Calculated properties

Within DFT-r2SCAN, an interstitial carbon atom paired with a substitutional phosphorus atom on the ruthenium site in Ru (P63/mmc, no. 194) (supercell of 96 sites, pair distance 3.48 Å, 3 shared host neighbours, C with 6 neighbouring Ru) is found to have a displacement of P from the ideal lattice site of 0.18 angstrom.